Computed values

HSE06 on r2SCAN geometries run on a-InGaZnO4 (cooling rate 3 K/ps), Zn atom (bonded to 4 O at 1.93 to 2.03 Å), defect-free, quenched sample 2 (remark: such values missed their lab check; a learned potential made the glass) finished: nuclear quadrupole coupling constant C_Q of ⁶⁷Zn = 14.7 MHz
r2SCAN meta-GGA run on amorphous Ga-Zn oxide (Ga:Zn = 1:2), Zn atom (bonded to 4 O; 3.97 Å from the defect) (the higher in coupling of 2 such) at an O vacancy holding one H (charge -1; as H on metal; the missing O was bonded to 2 Ga and 1 Zn; nearest metals Ga at 1.6 Å, Ga at 1.7 Å, Zn at 2.1 Å, Zn at 2.6 Å and Zn at 3.5 Å) (remark: such values missed their lab check; a learned potential made the glass; metals trap two of the electrons, and in HSE06 such forms are almost never as stable as charge +1) finished: nuclear quadrupole coupling constant C_Q of ⁶⁷Zn = 30.3 MHz, quadrupolar asymmetry parameter ηQ = 0.48
HSE06 on r2SCAN geometries run on amorphous ternary oxide containing indium and zinc in a mole ratio of 1 to 3, Zn atom (bonded to 4 O; 2.31 Å from the defect) at an O vacancy (charge +2; the missing O was bonded to 1 In and 3 Zn; nearest metals Zn at 2.0 Å, Zn at 2.3 Å, In at 2.6 Å, Zn at 2.7 Å and Zn at 3.3 Å) (remark: such values missed their lab check; a learned potential made the glass) finished: nuclear quadrupole coupling constant C_Q of ⁶⁷Zn = 41.4 MHz
HSE06 on r2SCAN geometries run on amorphous Ga-Zn oxide (Ga:Zn = 1:1), Zn atom (bonded to 4 O; 3.14 Å from the defect) at an O vacancy holding one H (charge -1; as H on metal; the missing O was bonded to 2 Ga and 2 Zn; nearest metals Ga at 1.5 Å, Ga at 1.6 Å, Zn at 1.9 Å, Zn at 2.4 Å and Zn at 2.9 Å) (remark: such values missed their lab check; a learned potential made the glass; metals trap two of the electrons, and in HSE06 such forms are almost never as stable as charge +1; the sign means little, as η is near 1) finished: nuclear quadrupole coupling constant C_Q of ⁶⁷Zn = -24.4 MHz